Simulation summary

Compound & Case & Functional & Remark & Result \\
\hline
ligand-exchange equilibrium [WO2F2(H2O)2] + HF ⇌ [WOF3(OH)(H2O)] + H2O in water & - & DLPNO-CCSD(T)/CBS//B3LYP-D4 plus ωB97M-V/SMD solvation with no outer waters & not checked against measurements, and ωB97M-V/SMD's mean absolute error on binding constants is 8.1 log units & log10 of the equilibrium constant at 25 °C -0.8 \\
solution-phase equilibrium C2H5NO2 + [Hf(OH)2(H2O)6]²⁺ ⇌ [Hf(C2H5NO2)(OH)2(H2O)3]²⁺ + 3 H2O (solvent: water) & ligand, in any protonation state: glycinate & LC-ωPBE-D3(BJ)/SMD//B3LYP-D4 with no outer waters & not checked against measurements, and ωB97M-V/SMD's mean absolute error on binding constants is 8.1 log units & log10 of the equilibrium constant at 25 °C 9.9 \\
the aqueous equilibrium [WO2F2(OH)2]²⁻ + HF ⇌ [WO2F3(OH)]²⁻ + H2O & - & ωB97M-V/C-PCM//B3LYP-D4 with no outer waters & not checked against measurements, and ωB97M-V/SMD's mean absolute error on binding constants is 8.1 log units & log10 of the equilibrium constant at 25 °C 9.5 \\
[SiO2(OH)2]2- + C6H8O7 = [Si(C6H5O7)(OH)3]2- + H2O (aqueous) & ligand, in any protonation state: citrate & DLPNO-CCSD(T)/CBS//B3LYP-D4 plus ωB97M-V/SMD solvation with no outer waters & not checked against measurements, and ωB97M-V/SMD's mean absolute error on binding constants is 8.1 log units & log10 of the equilibrium constant at 25 °C 27.4 \\
binding of HCO3⁻ to [Ti(OH)4(H2O)2] in water with uptake of one H⁺ to form [Ti(HCO3)(OH)3(H2O)2] and H2O & ligand, in any protonation state: carbonate & LC-ωPBE-D3(BJ)/SMD//B3LYP-D4 with no outer waters and a literature proton hydration energy & not checked against measurements, and ωB97M-V/SMD's mean absolute error on binding constants is 8.1 log units & log10 of the equilibrium constant at 25 °C 10.4 \\
aqueous equilibrium [SiF4(OH)]⁻ + HF ⇌ [SiF5(H2O)]⁻ & - & PBE0-D3(BJ)/SMD//B3LYP-D4 with no outer waters & not checked against measurements, and ωB97M-V/SMD's mean absolute error on binding constants is 8.1 log units & log10 of the equilibrium constant at 25 °C 3.3 \\
the aqueous equilibrium [NbO(OH)4(H2O)]⁻ + H2O2 ⇌ [NbO(O2)(OH)2(H2O)2]⁻ + H2O & ligand, in any protonation state: peroxide & PBE0-D3(BJ)/SMD//B3LYP-D4 with no outer waters & not checked against measurements, and ωB97M-V/SMD's mean absolute error on binding constants is 8.1 log units & log10 of the equilibrium constant at 25 °C 5.6 \\
formation of [Zr(H3SiO4)2(OH)2(H2O)3] from [Zr(H3SiO4)(OH)3(H2O)2] and H4SiO4 in aqueous solution & ligand, in any protonation state: silicate & ωB97M-V/SMD//B3LYP-D4 with 12 explicit outer waters & not checked against measurements, and ωB97M-V/SMD's mean absolute error on binding constants is 1.8 log units & log10 of the equilibrium constant at 25 °C 1.5; standard Gibbs energy of reaction at 25 °C -8.3 kJ/mol \\
aqueous equilibrium [WO4]²⁻ + Cl⁻ + H2O + H⁺ ⇌ [WO2Cl(OH)3]²⁻ & - & r2SCAN-D4/SMD//B3LYP-D4 with no outer waters and a literature proton hydration energy & not checked against measurements, and ωB97M-V/SMD's mean absolute error on binding constants is 8.1 log units & log10 of the equilibrium constant at 25 °C 5.7 \\
aqueous-phase substitution reaction [VO2(H2O)4]⁺ + H4SiO4 → [VO(H3SiO4)(OH)(H2O)3]⁺ + H2O & ligand, in any protonation state: silicate & DLPNO-CCSD(T)/CBS//B3LYP-D4 plus ωB97M-V/SMD solvation with no outer waters & not checked against measurements, and ωB97M-V/SMD's mean absolute error on binding constants is 8.1 log units & log10 of the equilibrium constant at 25 °C -6.0 \\
the aqueous equilibrium [Sb(OH)3] + C4H6O6 ⇌ [Sb(C4H4O6)(OH)(H2O)] + H2O & ligand, in any protonation state: L-tartrate & DLPNO-CCSD(T)/CBS//B3LYP-D4 plus ωB97M-V/SMD solvation with no outer waters & not checked against measurements, and ωB97M-V/SMD's mean absolute error on binding constants is 8.1 log units & log10 of the equilibrium constant at 25 °C 2.1 \\
ligand-exchange equilibrium [Si(OH)4] + C4H6O6 ⇌ [Si(C4H5O6)(OH)3] + H2O in water & ligand, in any protonation state: L-tartrate & PBE0-D3(BJ)/SMD//B3LYP-D4 with no outer waters & not checked against measurements, and ωB97M-V/SMD's mean absolute error on binding constants is 8.1 log units & log10 of the equilibrium constant at 25 °C -2.4 \\
the aqueous equilibrium [TeF(OH)3(H2O)] + HF ⇌ [TeF2(OH)2] + 2 H2O & - & ωB97M-V/SMD//B3LYP-D4 with no outer waters & not checked against measurements, and ωB97M-V/SMD's mean absolute error on binding constants is 8.1 log units & log10 of the equilibrium constant at 25 °C 8.3; standard Gibbs energy of reaction at 25 °C -47.3 kJ/mol \\
ligand-exchange equilibrium [Zr(OH)4(H2O)2] + C2H2O4 ⇌ [Zr(C2O4)(OH)2(H2O)3] + H2O in water & ligand, in any protonation state: oxalate & ωB97M-V/SMD//B3LYP-D4 with 12 explicit outer waters & not checked against measurements, and ωB97M-V/SMD's mean absolute error on binding constants is 1.8 log units & log10 of the equilibrium constant at 25 °C 15.7; standard Gibbs energy of reaction at 25 °C -89.8 kJ/mol \\
aqueous conversion of [Ti(OH)4(H2O)2] and C6H9NO6 into [Ti(C6H6NO6)(OH)(H2O)] with elimination of 4 H2O & ligand, in any protonation state: nitrilotriacetate & ωB97M-V/SMD//B3LYP-D4 with no outer waters & not checked against measurements, and ωB97M-V/SMD's mean absolute error on binding constants is 8.1 log units & log10 of the equilibrium constant at 25 °C 19.6; standard Gibbs energy of reaction at 25 °C -112.1 kJ/mol \\
[SnF4(OH)2]2- + HF = [SnF5(OH)]2- + H2O (aqueous) & - & PBE0-D3(BJ)/SMD//B3LYP-D4 with no outer waters & not checked against measurements, and ωB97M-V/SMD's mean absolute error on binding constants is 8.1 log units & log10 of the equilibrium constant at 25 °C 8.7 \\